{"formula": "CH3C(C)NH2(ads) → CH2C(C)NH2(ads) + H(ads) on the Co(0001) surface", "xc": "optB88-vdW//rev-vdW-DF2", "remark": "not checked against measurements", "reaction energy at infinite separation of the adsorbed species [eV]": 0.20}
{"formula": "surface reaction Mo(NH2)(CO)3(ads) → Mo(NH2)(CO)2(ads) + CO(ads) on Mo/N-terminated β-Mo2N(001)", "xc": "optB88-vdW//rev-vdW-DF2", "remark": "this method puts whole depositions too far uphill; the surface itself rearranges", "reaction energy at infinite separation of the adsorbed species [eV]": -0.65}
{"formula": "SiIOCH(CH2N(CH3)2)(CH3)(a) fragmentation to SiOCH(CH2N(CH3)2)(CH3)(a) + I(a) on (111)-oriented NiSi2 with a terminating layer of Si", "xc": "optB88-vdW//rev-vdW-DF2", "remark": "not checked against measurements", "reaction energy at infinite separation of the adsorbed species [eV]": -0.14}
{"formula": "BHBr(ads) → BH(ads) + Br(ads) on the Mo(110) surface", "xc": "rev-vdW-DF2", "remark": "not checked against measurements", "reaction energy at infinite separation of the adsorbed species [eV]": -0.93}
{"formula": "surface reaction CH3C(C)CHC(C)CH3_ads → CH3C(C)CHC(C)CH2_ads + H_ads on Ru(0001) with 3.9 × 10¹⁴ cm⁻² of preadsorbed O", "case": "1.02 nm² of surface per periodic cell", "xc": "RPBE//rev-vdW-DF2", "remark": "not checked against measurements", "reaction energy at infinite separation of the adsorbed species [eV]": 0.77}
{"formula": "amorphous Si3N4 with 4.3×10¹⁴ cm⁻² NH2 and 4.3×10¹⁴ cm⁻² NH", "case": "reaction C2H2N3* + H* → triazole at a full inhibitor layer of 1,2,4-triazole (bound by triazole + NH2* → C2H2N3* + NH3; 3.4 per nm²), cell footprint 1.16 nm²", "xc": "optB88-vdW//r2SCAN+rVV10", "remark": "r2SCAN+rVV10 missed its lab check on layers' densities and losses; its edge-sharing tetrahedra may be unusually reactive; one patch of a glass that a learned potential made; the slab has a lower form", "ΔE_rxn to the adsorbed products [eV]": 1.70, "energy change of reaction, with the gaseous product released from the surface [eV]": 3.67, "desorption energy E_des of the gas-phase product [eV]": 1.97}
{"formula": "reaction Ru(CH3NC(CH3)NCH2)(Me-amd)* → Ru(Me-amd)* + CH3NC(CH3)NCH2* on Al-terminated RuAl(100)", "case": "Me-amd: N,N'-dimethylacetamidinate", "xc": "optB88-vdW//rev-vdW-DF2", "remark": "this method puts whole depositions too far uphill", "reaction energy at infinite separation of the adsorbed species [eV]": 0.36}
{"formula": "a-HfO2 (6.7 OH/nm²)", "case": "reaction [C6H6N]* + MoO2Cl2 → Cl* + [C6H6N]MoO2Cl at a full inhibitor layer of aniline (bound by aniline + OH* → C6H6N* + H2O; 4.2 per nm²), cell footprint 1.19 nm²", "xc": "HSE06-D3(BJ)//r2SCAN+rVV10", "remark": "not checked against measurements; one patch of a glass that a learned potential made", "ΔE_rxn (separated reactants → separated products) [eV]": -0.12}
{"formula": "dissociation of adsorbed SiHN(C(CH3)(NCH(CH3)2))(CH(CH3)2) into adsorbed iPr-amd and adsorbed SiH on Ni/Si-terminated NiSi(111)", "case": "iPr-amd: N,N'-diisopropylacetamidinate", "xc": "rev-vdW-DF2", "remark": "not checked against measurements; the surface itself rearranges", "reaction energy at infinite separation of the adsorbed species [eV]": -0.76}
{"formula": "a-WO3 surface (4.1 OH nm⁻²) representing the native oxide of tungsten", "case": "reaction Ru(PhEt)(Et-chd) → C16H21Ru* + H* (by C-H scission; Ru(PhEt)(Et-chd) = (1-ethyl-1,4-cyclohexadiene)(ethylbenzene)ruthenium), cell footprint 1.46 nm²", "xc": "HSE06-D3(BJ)//r2SCAN+rVV10", "remark": "not checked against measurements; its electronic state is in doubt; one patch of a glass that a learned potential made; the path runs on past a lower product", "ΔE_r for forming the adsorbed products from the non-interacting reactants [eV]": 0.01}
{"formula": "amorphous InGaZnO4", "case": "reaction In-O + H2O → In-OH + H-O of one molecule with one In-O bond, at one 2.27 Å bond picked as typical, with the attacked In bonded to 6 O, and the leaving O to 2 Ga, 1 Zn and 1 In at angles of 95°, 96° and 96° to the bond", "xc": "r2SCAN on r2SCAN+rVV10 geometries", "remark": "the same calculation in r2SCAN+rVV10 missed its lab check on reaction energies; a learned potential made the glass; other bonds change too; the search is unsure in glasses with a metal; the attacked bond doesn't fully break", "energy of the product minus that of the free molecule plus the empty glass [eV]": 0.89}
{"formula": "Si32C16O48H32 model of organosilicate glass (SiCOH) in which one bridge in four is CH2", "case": "reaction Si-O + NH3 → Si-NH2 + H-O of one molecule with one Si-O bond, lowest value found among bonds of this type", "xc": "r2SCAN+rVV10", "remark": "this method missed its lab check on reaction energies; the glass is a bond-switching model", "energy of the product minus that of the free molecule plus the empty glass [eV]": 0.15}
{"formula": "a-SiO2 (4.1 OH/nm²)", "case": "reaction O-H* + ZrCp(NMe2)3 → O-Zr(NMe2)3* + CpH (ZrCp(NMe2)3 = (cyclopentadienyl)tris(dimethylamido)zirconium), cell footprint 1.45 nm²", "xc": "rev-vdW-DF2//r2SCAN+rVV10", "remark": "not checked against measurements; includes a surface proton's move; one patch of a glass that a learned potential made; the slab has a lower form", "ΔE_r for forming the adsorbed products from the non-interacting reactants [eV]": -0.94, "ΔE_rxn (separated reactants → separated products) [eV]": -0.63, "desorption energy E_des of the gas-phase product [eV]": 0.30}
{"formula": "reaction Zr(N(CH3)2)4* → Zr(CH3NCH2)(N(CH3)2)3* + H* on Si-terminated ZrSi2(021) (axes c < a < b)", "xc": "rev-vdW-DF2", "remark": "this method puts whole depositions too far uphill", "reaction energy at infinite separation of the adsorbed species [eV]": -0.80}
{"formula": "clean W(110)", "case": "reaction HfCp(NMe2)3 → C11H22HfN3* + H* (by C-H scission; HfCp(NMe2)3 = (cyclopentadienyl)tris(dimethylamido)hafnium), cell footprint 1.13 nm²", "xc": "optB88-vdW//r2SCAN+rVV10", "remark": "not checked against measurements", "ΔE_r for forming the adsorbed products from the non-interacting reactants [eV]": -3.54}
{"formula": "the reaction COH* → OH* + C* on Al/Ni-terminated NiAl(110)", "xc": "RPBE//rev-vdW-DF2", "remark": "not checked against measurements", "reaction energy at infinite separation of the adsorbed species [eV]": -0.62}
{"formula": "otherwise hydrogen-terminated Si(001) 2x1 surface", "case": "reaction I* + H* → HI(g) (recombinative desorption) at facing atoms of two dimer rows (Si-I and Ge-H), cell cross-section 2.36 nm² parallel to the surface", "xc": "rev-vdW-DF2//r2SCAN+rVV10", "remark": "not checked against measurements; a state with two lone dangling bonds may have a lower, spin-polarized form", "ΔE to the non-interacting products (reaction energy) [eV]": 2.93}
{"formula": "ligand dissociation (Al(CH3CH(CH2)CH3)3Cl* → Al(CH3CH(CH2)CH3)2Cl* + CH3CH(CH2)CH3*) on the Al/Ir termination of IrAl(110)", "xc": "RPBE//rev-vdW-DF2", "remark": "this method puts whole depositions too far uphill; a bond is so stretched that an adsorbate may be little more than its pieces; an adsorbate has partly split", "reaction energy at infinite separation of the adsorbed species [eV]": -1.04}
{"formula": "clean TiN (100) facet", "case": "reaction [C5H7O2]* + MoOCl4 → Cl* + [C5H7O2]MoOCl3* at a full inhibitor layer of acetylacetone (enol) (bound by Hacac → C5H7O2* + ½ H2; 3.4 per nm²), cell footprint 1.78 nm²", "xc": "optB88-vdW//r2SCAN+rVV10", "remark": "not checked against measurements; in the adsorbed product the ligand only bridges to the surface", "ΔE_r for forming the adsorbed products from the non-interacting reactants [eV]": 0.02}
{"formula": "TaNF2(a) → TaF2(a) + N(a) step on an ε-TaN(10-11) slab terminated by N", "xc": "optB88-vdW//rev-vdW-DF2", "remark": "this method puts whole depositions too far uphill", "reaction energy at infinite separation of the adsorbed species [eV]": 0.95}
{"formula": "hydrogenated amorphous silicon nitride (SiN:H) with 20% H (modelled as Si44N62H26)", "case": "reaction Si-H + H2 → Si-H + H2 of one molecule with one Si-H bond, at one 1.48 Å bond picked as typical, with the attacked Si bonded to 1 H and 3 N, and the leaving H to 1 Si", "xc": "r2SCAN+rVV10", "remark": "this method missed its lab check on reaction energies; the glass is a bond-switching model; an exchange, so it measures only a rearrangement of the glass", "net reaction energy (zero at infinitely separated molecule and glass, byproduct evolved as free gas, exothermic negative) [eV]": 0.00}
{"formula": "surface reaction RhCl(CO)2(ads) + Si(ads) → Rh(CO)2(ads) + SiCl(ads) on Rh(211)", "xc": "optB88-vdW//rev-vdW-DF2", "remark": "this method puts whole depositions too far uphill", "reaction energy at infinite separation of the adsorbed species [eV]": -0.13}
{"formula": "Cl loss from SiCl2* to give SiCl* and Cl* on Si-terminated C49-TiSi2(021) (a axis shortest, b axis longest)", "xc": "RPBE//rev-vdW-DF2", "remark": "not checked against measurements", "reaction energy at infinite separation of the adsorbed species [eV]": -0.56}
{"formula": "reaction cyclo[CCCHCHCHCH]* → CHCHCHCHCC* on Si-terminated tetragonal WSi2(112)", "xc": "r2SCAN+rVV10//rev-vdW-DF2", "remark": "not checked against measurements; the surface itself rearranges", "reaction energy at infinite separation of the adsorbed species [eV]": 0.67}